Computed values

trigonal MnPSbTa (P3m1), at 2 GPa by AM05 → magnetic moment 0.5 μ_B/atom
orthorhombic Co2LiNaO3 (P2_12_12_1) by DFT-r2SCAN → magnetic moment 0.0 μ_B/atom
CrSiTe3, 2D form by DFT-PBE → magnetic moment 0.6 μ_B/atom
tetragonal Ag6MnO4 (P4_2/nmc) by PBE+U → magnetic moment 0.0 μ_B/atom